First-principles data

Mg at the Σ9 (114)[1-10] symmetric tilt grain boundary in fcc Ir, 0.8 solute atoms per nm²
functional: RPBE
remark: the same calculation in r2SCAN missed its lab check; a lower structure may exist
E_seg at the most stable site (reference: most stable site in bulk Ir, negative = bound): -0.75 eV

Al diffusion along the coincidence interface of Ir(111) with Si-terminated 3C-SiC(111), periodic interface cell with 4:3 surface cells, 30° between the lattices, SiC strain 1.9% × 1.9%
functional: RPBE
remark: the same calculation in r2SCAN missed its lab check; an idealized interface
segregation energy relative to the most stable site in bulk Ir (negative = favourable): -0.28 eV